According to vdW-DF3-opt1, monoclinic TaPt2SeS4Te in Cm, #8 (remark: doubtful: it includes the strain energy of another functional's geometry) has a formation energy referenced to the Cm phases of TaPt2Se5Te and TaPt2S5Te of -17.81 meV/atom.